Calculated properties

We ran PBE0-D3(BJ)//ωB97X-D3(BJ) on the gas-phase protolysis WH2Cp2 + CH3OH → WH2(CH3O)Cp + CpH (remark: the same calculation in ωB97M-V missed its lab check on activation energies; part of the path wasn't followed, so the barrier may be higher) and found that its Δ‡H at 298 K (singlet PES, referenced to separated reactants) is 135.9 kJ/mol.

We ran ωB97X-D3(BJ) on gaseous GeCl(OH)3⁺ (doublet, cation of: chlorotrihydroxygermane) and found that its Hirshfeld partial charge on germanium is 0.74 e, its Hirshfeld partial charge on chlorine is 0.18 e, its lowest Hirshfeld charge on a single hydroxo ligand is -0.03 e, its most positive Hirshfeld fragment charge of a hydroxo (OH) ligand is 0.14 e, its net Hirshfeld spin population at the Ge site is 0.01 and its net Hirshfeld spin population at the Cl site is 0.49.

We ran hybrid DFT (HSE06) on W3NiB3 (Cmcm) (r2SCAN structure, axes a < b < c) and found that its areal ballistic conductance for transport normal to the (001) plane is 0.466 ×10¹⁵ S/m², its areal ballistic conductance for transport normal to the (100) plane is 0.459 ×10¹⁵ S/m², its areal ballistic conductance for transport normal to the (010) plane is 0.527 ×10¹⁵ S/m², its areal ballistic conductance for transport normal to the (110) plane is 0.472 ×10¹⁵ S/m², its areal ballistic conductance for transport normal to the (101) plane is 0.461 ×10¹⁵ S/m² and its areal ballistic conductance for transport normal to the (011) plane is 0.532 ×10¹⁵ S/m².

We ran r²SCAN+rVV10 on the reaction Hf-O + NH3 → Hf-NH2 + H-O of one molecule with one Hf-O bond in amorphous HfO2 (at one 1.92 Å bond picked for a low transition state and for a low product, with the attacked Hf bonded to 7 O, and the leaving O to 2 Hf at an angle of 113° to the bond) (remark: a learned potential made the glass; other bonds change too) and found that its ZPVE contribution to the reactant-complex energy (w.r.t. the infinitely separated molecule and glass) is 0.16 eV.

When an ordered monolayer of the thiol C2H6S (R-SH → RS* + ½ H2, R = ethyl) on clean tantalum (110) surface (3.72 molecules/nm², 2 per cell) is calculated with r²SCAN+rVV10 on rev-vdW-DF2 geometries (remark: not checked against measurements), the per-molecule reaction energy ΔEr (from the uncoated surface and gaseous reactant, ΔEr < 0 favorable) is -3.28 eV and the Φ_bare is 5.01 eV.

We ran DFT (r2SCAN) on the B interstitial in RuAl (Pm-3m) (B2H6/H2 atmosphere at 1 bar per gas, in the absence of compound formation) (remark: not checked against measurements; beyond the dilute limit, so only a formal value) and found that its log10 of the equilibrium concentration of dissolved B in atoms per host atom at 400 °C is -0.8 and its log10 of the equilibrium concentration of dissolved B in atoms per host atom at 800 °C is 1.5.

We ran PBE0-D3(BJ)//ωB97X-D3(BJ) on gaseous NCl2⁻ (triplet, in loosely held pieces, anion of: nitrogen dichloride) and found that its E(singlet) − E(triplet) is 0.34 eV.

We ran r²SCAN + T-matrix and Boltzmann transport on B on Si's site in 4H-SiC (P63mc) (4H polytype, hexagonal (h) Si site, charge -1, no free-carrier scattering, 1e20 defects/cm³) (remark: this method missed its lab check on dopants that give free carriers) and found that its average defect scattering rate of 2 THz phonons from mass contrast alone is 0.026 ns⁻¹, its average defect scattering rate of 3 THz phonons from mass contrast alone is 0.13 ns⁻¹, its average defect scattering rate of 4 THz phonons from mass contrast alone is 0.41 ns⁻¹, its average defect scattering rate of 6 THz phonons from mass contrast alone is 2.2 ns⁻¹, its average defect scattering rate of 8 THz phonons from mass contrast alone is 8.0 ns⁻¹ and its average defect scattering rate of 12 THz phonons from mass contrast alone is 59 ns⁻¹.

We ran r²SCAN+rVV10 on the reaction AsH3(g) + H* → AsH2* + H2(g) (exchange with a surface group; the two bonds swap partners) at a surface Ge atom next to Si on H-covered Si(001)-2×1 (2.36 nm² cell) (remark: not checked against measurements) and found that its energy barrier measured from the adsorbed state is 1.87 eV, its transition state energy with respect to the isolated reactants is 1.69 eV, its backward barrier from the adsorbed products is 2.20 eV and its overall activation energy, largest rise from any state to a later one, with desorption included is 1.87 eV.

Experiment gives Zr3Au (Pm-3n) a = 5.482 Å (A15). We ran DFT (r2SCAN) on A15 Zr3Au (Pm-3n) and found that its unit-cell parameter a is 5.509 Å.

When antipolar o-HfO2 (Pbca) with Ce substituted at 6.25% of the cation sites (polar-phase (001) in-plane lattice, ε∥ = -1%, this phase in its lowest-energy epitaxial orientation, single quasirandom Hf30Ce2O64 supercell) is calculated with HSE06 on r²SCAN+rVV10 geometries (remark: not checked against measurements), the ΔE_HOMO relative to the polar Pca2_1 film, aligned at the anions is -0.13 eV and the lowest unoccupied level relative to that of the polar Pca21 film, aligned at the anions is 0.00 eV.

When a Si substitutional on N in wurtzite AlN (charge 0, spin 1/2, about C1 symmetry, nucleus: Al with 4 N at 1.87 to 1.90 Å, 4.84 Å from the atom with the most spin, mean of 2 alike) is calculated with DD-PBE0 on HSE06 geometries (remark: the sign means little, as η is near 1), the ²⁷Al nuclear quadrupole coupling constant (NQCC) is 2.16 MHz.

We ran DFT (r2SCAN) on an O atom (bonded to 1 In, 2 Ga and 1 Zn at 1.89 to 2.26 Å) in InGaZnO4 (amorphous, low density, 4.75 g/cm³) (defect-free, melt-quenched sample 1) (remark: such values missed their lab check; a learned potential made the glass) and found that its ¹⁷O quadrupolar coupling constant C_Q is -1.82 MHz and its asymmetry parameter of the nuclear quadrupole interaction is 0.72.

When the reaction [C2H3O2]* + Hf(NMe2)4 → NMe2* + [C2H3O2]Hf(NMe2)3 (Hf(NMe2)4 = tetrakis(dimethylamido)hafnium) at a full inhibitor layer of acetic acid (bound by AcOH + OH* → C2H3O2* + H2O; 3.4 per nm²), less one molecule per cell, on amorphous SiO2 with 4.1×10¹⁴ OH/cm² (lateral cell area 1.45 nm², under 10 Pa of gas) is calculated with transition-state theory on HSE06-D3(BJ)//r²SCAN+rVV10 (remark: not checked against measurements; an unconfirmed saddle; one patch of a glass that a learned potential made; the slab has a lower form; with estimated vibrations), the log10 k_fwd (k_fwd in s⁻¹, adsorbed reactant) at 250 °C is 8.8.

We ran rev-vdW-DF2 on Hf_Mo with an adjacent S vacancy in freestanding single-layer 2H-MoS2 (remark: not checked against measurements) and found that its binding energy (neutral pair from neutral constituents, positive if bound) is 0.20 eV.

When an N atom (in C8H25HfN4; bonded to H, 2 C and Hf; donating an H bond to O) of reacted Hf(NMe2)4 (turned into C8H25HfN4 (with H from the slab, on O)) on OH/NH-terminated β-Si3N4(0001) with 6.0 OH nm⁻² and 6.0 NH nm⁻² (adsorbate coverage of 0.67 per nm²) is calculated with PBEsol ΔSCF on r²SCAN+rVV10 geometries (remark: not checked against measurements; the surface is metastable, as it has a lower form; other products may be lower), the shift of the nitrogen 1s binding energy from that of nitrogen bonded to 2 C and one Hf in tetrakis(dimethylamino)hafnium vapour is 2.65 eV.